Simulation summary

Within r²SCAN+rVV10, BaLaRh2Sb2 (P-3m1) is found to have a rhodium 4d occupation number per atom of 8.5, a centroid of the occupied Rh 4d PDOS (E$_{F}$ = 0) of -1.98 eV, an antimony 5s occupation number per atom of 1.6, a centroid of the occupied Sb 5s PDOS (E$_{F}$ = 0) of -9.47 eV, an antimony 5p occupation number per atom of 3.7 and a centroid of the occupied Sb 5p PDOS (E$_{F}$ = 0) of -2.80 eV.

Within r²SCAN, TiMnFe$_{2}$ (P4/mmm) is found to have a titanium 3d occupation number per atom of 3.0, a centroid of the occupied Ti 3d PDOS (E$_{F}$ = 0) of -2.06 eV, a manganese 3d occupation number per atom of 5.7, a centroid of the occupied Mn 3d PDOS (E$_{F}$ = 0) of -2.20 eV, an iron 3d occupation number per atom of 6.8 and a centroid of the occupied Fe 3d PDOS (E$_{F}$ = 0) of -2.36 eV.

Within r²SCAN+rVV10, C$_{12}$H$_{12}$N$_{4}$O$_{2}$S (P$\bar{1}$) is found to have a nitrogen 2p occupation number per atom of 3.2, an occupied N 2p band center relative to the valence band maximum of -4.47 eV, a sulfur 3p occupation number per atom of 3.8 and an occupied S 3p band center relative to the valence band maximum of -2.43 eV.

Within r²SCAN+rVV10, Ba4Gd2Cd3S10 (Cmc21) is found to have a barium 5p occupation number per atom of 6.0, an occupied Ba 5p band center relative to the valence band maximum of -11.87 eV, a gadolinium 5d occupation number per atom of 1.8, a gadolinium 4f occupation number per atom of 7.1, an occupied Gd 4f band center relative to the valence band maximum of -4.05 eV and a cadmium 4d occupation number per atom of 10.

Within r²SCAN, La$_{4}$Ir$_{2}$Au$_{5}$ (P2/m) is found to have a lanthanum 5d occupation number per atom of 2.1, a centroid of the occupied La 5d PDOS (E$_{F}$ = 0) of -2.96 eV, a lanthanum 4f occupation number per atom of 0.2, a centroid of the occupied La 4f PDOS (E$_{F}$ = 0) of -2.40 eV, an iridium 5d occupation number per atom of 8.1 and a centroid of the occupied Ir 5d PDOS (E$_{F}$ = 0) of -2.49 eV.

Y$_{3}$Co$_{2}$Sn$_{4}$ (C2/m) was studied in r²SCAN, where its tin 5p occupation number per atom equals 3.0 and its centroid of the occupied Sn 5p PDOS (E$_{F}$ = 0) equals -2.83 eV.

C$_{16}$H$_{18}$CuN$_{4}$O$_{12}$ (P$\bar{1}$) was studied in r²SCAN+rVV10, where its carbon 2p occupation number per atom equals 2.3, its occupied C 2p band center relative to the valence band maximum equals -6.30 eV, its oxygen 2p occupation number per atom equals 4.8 and its occupied O 2p band center relative to the valence band maximum equals -4.25 eV.

Within r²SCAN, Zn$_{2}$Ga$_{2}$Al$_{3}$ (C2/m) is found to have an aluminum 3p occupation number per atom of 2.3 and a centroid of the occupied Al 3p PDOS (E$_{F}$ = 0) of -4.70 eV.

Ba$_{5}$Pd$_{2}$Sb (I4/mcm) was studied in r²SCAN, where its antimony 5p occupation number per atom equals 4.9 and its centroid of the occupied Sb 5p PDOS (E$_{F}$ = 0) equals -2.22 eV.

Within r²SCAN, Mn$_{4}$Co$_{5}$Zn (P4/mmm) is found to have a manganese 3d occupation number per atom of 5.8, a centroid of the occupied Mn 3d PDOS (E$_{F}$ = 0) of -2.13 eV, a cobalt 3d occupation number per atom of 7.9, a centroid of the occupied Co 3d PDOS (E$_{F}$ = 0) of -1.81 eV, a zinc 3d occupation number per atom of 9.9 and a centroid of the occupied Zn 3d PDOS (E$_{F}$ = 0) of -7.23 eV.

Rb$_{4}$La$_{3}$YS$_{8}$ (R$\bar{3}$m) was studied in r²SCAN+rVV10, where its sulfur 3p occupation number per atom equals 4.9 and its occupied S 3p band center relative to the valence band maximum equals -1.03 eV.

GeSi$_{2}$As$_{3}$ (C2/m) was studied in r²SCAN+rVV10, where its arsenic 4p occupation number per atom equals 3.4 and its occupied As 4p band center relative to the valence band maximum equals -3.27 eV.

Within r²SCAN, La$_{3}$Ru$_{2}$Ga$_{7}$ (Cmmm) is found to have a lanthanum 5d occupation number per atom of 2.3, a centroid of the occupied La 5d PDOS (E$_{F}$ = 0) of -2.29 eV, a lanthanum 4f occupation number per atom of 0.1, a centroid of the occupied La 4f PDOS (E$_{F}$ = 0) of -1.63 eV, a ruthenium 4d occupation number per atom of 7.5 and a centroid of the occupied Ru 4d PDOS (E$_{F}$ = 0) of -2.97 eV.

Within r²SCAN+rVV10, C$_{5}$H$_{4}$MgN$_{2}$O$_{5}$ (P2$_{1}$) is found to have a carbon 2p occupation number per atom of 2.3, an occupied C 2p band center relative to the valence band maximum of -5.53 eV, an oxygen 2p occupation number per atom of 4.9, an occupied O 2p band center relative to the valence band maximum of -3.33 eV, a nitrogen 2p occupation number per atom of 3.7 and an occupied N 2p band center relative to the valence band maximum of -4.79 eV.

EuAg$_{2}$Te$_{2}$ (P$\bar{3}$m1) was studied in r²SCAN+rVV10, where its silver 4d occupation number per atom equals 9.8, its occupied Ag 4d band center relative to the valence band maximum equals -5.20 eV, its europium 5d occupation number per atom equals 1.5, its europium 4f occupation number per atom equals 7.0, its occupied Eu 4f band center relative to the valence band maximum equals -0.31 eV and its tellurium 5s occupation number per atom equals 1.7.

Nb$_{2}$FeRu$_{5}$B$_{2}$ (P4/mbm) was studied in r²SCAN, where its niobium 4d occupation number per atom equals 3.9, its centroid of the occupied Nb 4d PDOS (E$_{F}$ = 0) equals -2.95 eV, its iron 3d occupation number per atom equals 6.4, its centroid of the occupied Fe 3d PDOS (E$_{F}$ = 0) equals -3.58 eV, its ruthenium 4d occupation number per atom equals 7.3 and its centroid of the occupied Ru 4d PDOS (E$_{F}$ = 0) equals -3.07 eV.

C$_{10}$H$_{20}$CuN$_{2}$O$_{4}$ (P1) was studied in r²SCAN+rVV10, where its nitrogen 2p occupation number per atom equals 4.0, its occupied N 2p band center relative to the valence band maximum equals -5.96 eV, its hydrogen 1s occupation number per atom equals 0.6, its occupied H 1s band center relative to the valence band maximum equals -5.37 eV, its copper 3d occupation number per atom equals 9.3 and its occupied Cu 3d band center relative to the valence band maximum equals -2.24 eV.

Sr5Ge5Si2 (C2/m) was studied in r²SCAN, where its germanium 4s occupation number per atom equals 1.6, its centroid of the occupied Ge 4s PDOS (E$_{F}$ = 0) equals -8.21 eV, its germanium 4p occupation number per atom equals 3.4, its centroid of the occupied Ge 4p PDOS (E$_{F}$ = 0) equals -2.22 eV, its silicon 3p occupation number per atom equals 3.1 and its centroid of the occupied Si 3p PDOS (E$_{F}$ = 0) equals -3.50 eV.

Within r²SCAN, Pd$_{2}$Cu$_{3}$Ag$_{2}$ (C2/m) is found to have a palladium 4d occupation number per atom of 9.5, a centroid of the occupied Pd 4d PDOS (E$_{F}$ = 0) of -2.60 eV, a copper 3d occupation number per atom of 9.8, a centroid of the occupied Cu 3d PDOS (E$_{F}$ = 0) of -2.45 eV, a silver 4d occupation number per atom of 9.8 and a centroid of the occupied Ag 4d PDOS (E$_{F}$ = 0) of -4.81 eV.

Sr$_{2}$YCu$_{2}$CrO$_{8}$ (P4/mmm) was studied in r²SCAN+U, where its yttrium 4d occupation number per atom equals 1.2, its occupied Y 4d band center relative to the valence band maximum equals -3.32 eV, its copper 3d occupation number per atom equals 9.2, its occupied Cu 3d band center relative to the valence band maximum equals -3.72 eV, its chromium 3d occupation number per atom equals 3.9 and its occupied Cr 3d band center relative to the valence band maximum equals -4.59 eV.

Within r²SCAN, TaW$_{3}$ (Cm) is found to have a tantalum 5d occupation number per atom of 4.0, a centroid of the occupied Ta 5d PDOS (E$_{F}$ = 0) of -2.43 eV, a tungsten 5d occupation number per atom of 4.9 and a centroid of the occupied W 5d PDOS (E$_{F}$ = 0) of -2.65 eV.

Tl3BiSc2Se6 (C2/m) was studied in r²SCAN+rVV10, where its thallium 6s occupation number per atom equals 1.9, its occupied Tl 6s band center relative to the valence band maximum equals -5.24 eV, its thallium 6p occupation number per atom equals 1.0, its bismuth 6s occupation number per atom equals 2.0, its occupied Bi 6s band center relative to the valence band maximum equals -10.89 eV and its bismuth 6p occupation number per atom equals 2.3.

Within r²SCAN, Pt$_{2}$In$_{3}$ (P$\bar{3}$m1) is found to have a platinum 5d occupation number per atom of 9.1, a centroid of the occupied Pt 5d PDOS (E$_{F}$ = 0) of -3.62 eV, an indium 5s occupation number per atom of 1.0, a centroid of the occupied In 5s PDOS (E$_{F}$ = 0) of -6.53 eV, an indium 5p occupation number per atom of 2.0 and a centroid of the occupied In 5p PDOS (E$_{F}$ = 0) of -4.06 eV.

Within r²SCAN, FeNiPt$_{3}$ (C2/c) is found to have an iron 3d occupation number per atom of 6.4, a centroid of the occupied Fe 3d PDOS (E$_{F}$ = 0) of -3.80 eV, a nickel 3d occupation number per atom of 8.7, a centroid of the occupied Ni 3d PDOS (E$_{F}$ = 0) of -2.09 eV, a platinum 5d occupation number per atom of 9.0 and a centroid of the occupied Pt 5d PDOS (E$_{F}$ = 0) of -3.68 eV.